First-principles data

A Hf atom (bonded to 6 O at 2.06 to 2.30 Å and 1 Hf at 3.82 Å; 2.0 Å from the defect's centre; 2.2 Å into the amorphous HfO2 from the SiO2/HfO2 interface nearest the channel's upper face) at an O vacancy (charge 0; 1.1 Å into the amorphous HfO2 from the SiO2/HfO2 interface nearest the channel's upper face) in a stack of Si(001)/SiO2/HfO2 stack was studied in HSE06 ΔSCF (remark: atoms' shifts narrowly missed their lab check; one small model of the interface; a final state kept from drawing electrons into an empty level; the frozen core made Hf's shifts 21% too large in test molecules), where its ΔBE(Hf 4f) vs. the interior mean of defect-free amorphous HfO2 equals -0.73 eV.

Within r2SCAN, HfN (Fm-3m) (remark: not checked against measurements) is found to have a bulk ballistic conductance per unit area along [001] at room temperature of 1.07 ×10¹⁵ S/m².